Within HSE06 hybrid DFT, BiHf23O48 (Cm) is found to have a calculated band gap of 2.48 eV.

Within G0W0@r2SCAN (with r2SCAN's spin-orbit coupling added), As2Te3 (C2) is found to have a calculated lowest direct G₀W₀ quasiparticle gap including SOC of 0.94 eV and a calculated energy difference between the lowest direct and fundamental quasiparticle gaps (G₀W₀ including spin–orbit coupling) of 0.33 eV.

Hf6CsSi10Te2 (P-4m2) was studied in r2SCAN+rVV10, where its total magnetic moment per atom equals 0.00 μ_B/atom.

a Ta2C(0001) slab (R-3m) was studied in r2SCAN meta-GGA, where its surface energy per unit area equals 2.50 J/m².

Within r2SCAN+rVV10, CsH (Pm-3m) is found to have a total magnetic moment per atom of 0.00 μ_B/atom.

La2Ta3Nb3O18 (P-6) was studied in HSE06 hybrid DFT, where its calculated band gap equals 4.97 eV.

Sc32KAs28Te8 (P-6m2) was studied in r2SCAN+rVV10, where its area fraction of the dominant facet family in the Wulff shape equals 77 % and its crystal elongation from the Wulff construction equals 1.

Within RPBE, a GaCo2Ge(100) slab (P21) (remark: on (100), nearest to Co) is found to have a RPBE activation energy for H2 dissociation from the gas phase of 0.05 eV.

PbVNi2 (Pmm2) was studied in r2SCAN meta-GGA, where its total magnetic moment per atom equals 0.00 μ_B/atom.

The (01-11) surface of Cs3K(TeO3)2 (P321) (against: Si) was studied in r2SCAN+rVV10 (remark: about 0.6 eV more on a face of like energy), where its ionisation potential from a semi-local functional equals 4.36 eV and its CBM depth below vacuum (semi-local functional) equals 0.53 eV.

Within HSE06 hybrid DFT, Si2O3 (R-3c) is found to have a calculated direct band gap of 5.75 eV.

Zr on Ta's site in Ta2O5 (C2/m) was studied in the study of a defect (r2SCAN, against HSE06's band edges, with one trapped carrier's self-interaction removed), where its dopant formation energy ΔE_f at E_F = E_VBM + E_g/2 equals 0.30 eV.

Within r2SCAN+U, an Al2CuO4(110) slab (P4122) is found to have an IP of 6.11 eV.

Within r2SCAN+rVV10, Al2Ga2Ge4TeSe3 (P2/m) is found to have a total magnetic moment per atom of 0.00 μ_B/atom.

Within HSE06 hybrid DFT, Rb2LiVSe4 (Fddd) is found to have a calculated direct band gap of 2.07 eV and a calculated fundamental gap including spin–orbit effects of 2.06 eV.

Within r2SCAN meta-GGA, Ba4Ta2S9 (C2/c) is found to have a volume per atom of 28.1 Å³/atom.